With r²SCAN, we obtain for Mo2Zr Laves phase (remark: +0.00 eV and +0.10 eV on other faces) an adsorption energy of H2O less that of NH3 by r2SCAN of 0.24 eV.

Calculations on CuIrB [Fdd2, No. 43] (slab: large) with r²SCAN (remark: +0.72 eV on another face) yield an adsorption energy of H2O less that of NH3 by r2SCAN of 0.38 eV.

With r²SCAN, we obtain for Mg2Co5SiB2 [P4/mbm] an adsorption energy of H2O less that of NH3 by r2SCAN of 0.13 eV.